{"formula": "Li4HgP2", "sg": "R-3m", "xc": "DFT-PBEsol", "elastic constant C13 [GPa]": 11.66, "elastic constant C33 [GPa]": 105.6, "elastic constant C44 [GPa]": 1.56}
{"formula": "TaCo2Al", "sg": "P4/mmm", "xc": "DFT-r2SCAN", "elastic constant C13 [GPa]": 155.0, "elastic constant C33 [GPa]": 343.7, "elastic constant C44 [GPa]": 125.4, "Poisson's ratio (Hill average)": 0.296, "longitudinal speed of sound in a polycrystal [km/s]": 5.749, "transverse speed of sound in a polycrystal [km/s]": 3.093}
{"formula": "ordered Mg0.5Hg0.5Te", "sg": "I-42d", "xc": "DFT-PBEsol", "elastic constant C13 [GPa]": 33.75, "elastic constant C33 [GPa]": 49.79, "elastic constant C44 [GPa]": 17.88, "Poisson's ratio (Hill average)": 0.353, "longitudinal speed of sound in a polycrystal [km/s]": 3.067, "transverse speed of sound in a polycrystal [km/s]": 1.460}
{"formula": "chalcopyrite zinc germanium nitride", "xc": "DFT-PBEsol", "elastic constant C13 [GPa]": 147.1, "elastic constant C33 [GPa]": 257.2, "elastic constant C44 [GPa]": 141.4, "Poisson's ratio (Hill average)": 0.273, "longitudinal speed of sound in a polycrystal [km/s]": 7.160, "transverse speed of sound in a polycrystal [km/s]": 4.000}
{"formula": "Sc3InAl2N6", "sg": "P3m1", "xc": "DFT-PBEsol", "elastic constant C13 [GPa]": 96.19, "elastic constant C33 [GPa]": 470.5, "elastic constant C44 [GPa]": 133.7, "Poisson's ratio (Hill average)": 0.229, "longitudinal speed of sound in a polycrystal [km/s]": 8.946, "transverse speed of sound in a polycrystal [km/s]": 5.304}
{"formula": "TaPd2In", "sg": "P4/mmm", "xc": "DFT-PBEsol", "elastic constant C13 [GPa]": 149.2, "elastic constant C33 [GPa]": 220.2, "elastic constant C44 [GPa]": 83.86, "Drude plasma energy (mean over directions) [eV]": 6.029, "Drude plasma energy (in the basal plane) [eV]": 6.167, "Drude plasma energy (along c) [eV]": 5.745}
{"formula": "V2W", "sg": "P-3m1", "xc": "DFT-PBEsol", "elastic constant C13 [GPa]": 200.3, "elastic constant C33 [GPa]": 320.7, "elastic constant C44 [GPa]": 78.81, "Drude plasma energy (mean over directions) [eV]": 6.651, "Drude plasma energy (in the basal plane) [eV]": 6.702, "Drude plasma energy (along c) [eV]": 6.545}
{"formula": "cesium dichlorobromide", "sg": "R-3m", "xc": "vdW-DF-cx", "elastic constant C13 [GPa]": 1.17, "elastic constant C33 [GPa]": 41.43, "elastic constant C44 [GPa]": 4.49, "Poisson's ratio (Hill average)": 0.254, "longitudinal speed of sound in a polycrystal [km/s]": 2.486, "transverse speed of sound in a polycrystal [km/s]": 1.428}
{"formula": "IrRh2Pt", "sg": "I-4m2", "xc": "DFT-PBEsol", "elastic constant C13 [GPa]": 232.6, "elastic constant C33 [GPa]": 491.3, "elastic constant C44 [GPa]": 205.4, "Poisson's ratio (Hill average)": 0.272, "longitudinal speed of sound in a polycrystal [km/s]": 5.569, "transverse speed of sound in a polycrystal [km/s]": 3.115}
{"formula": "CaCdYZn", "sg": "P4mm", "xc": "DFT-PBEsol", "elastic constant C13 [GPa]": 36.91, "elastic constant C33 [GPa]": 71.98, "elastic constant C44 [GPa]": 37.78, "Drude plasma energy (mean over directions) [eV]": 4.151, "Drude plasma energy (in the basal plane) [eV]": 4.571, "Drude plasma energy (along c) [eV]": 3.146}
{"formula": "Mg2SnSiN4", "sg": "I-4", "xc": "DFT-r2SCAN", "elastic constant C13 [GPa]": 134.3, "elastic constant C33 [GPa]": 200.1, "elastic constant C44 [GPa]": 133.4, "Poisson's ratio (Hill average)": 0.274, "longitudinal speed of sound in a polycrystal [km/s]": 7.937, "transverse speed of sound in a polycrystal [km/s]": 4.427}
{"formula": "Cs2SN2", "sg": "R-3m", "xc": "DFT-PBEsol", "elastic constant C13 [GPa]": 8.20, "elastic constant C33 [GPa]": 37.99, "elastic constant C44 [GPa]": 9.52, "Poisson's ratio (Hill average)": 0.259, "longitudinal speed of sound in a polycrystal [km/s]": 2.786, "transverse speed of sound in a polycrystal [km/s]": 1.589}